Simulation summary

α-cristobalite SiO2(101) with 4.9 single silanols per nm², band of the scissor of CH2 bonded to C and Ru (mixed with the C-C stretch of CH2 bonded to C and Ru; antisymmetric deformation of CH3 bonded to C; 2 modes per cell) at the reacting site after the step O-H* + Ru(EtCp)(dmpd) → O-Ru(dmpd)* + EtCpH (dmpd = 2,4-dimethylpentadienyl), 1.6 nm² cell by DFT-PBEsol (remark: such values missed their lab check in r2SCAN+rVV10; the product may have lower forms) -> harmonic band position averaged over modes with intensities as weights 1457 cm⁻¹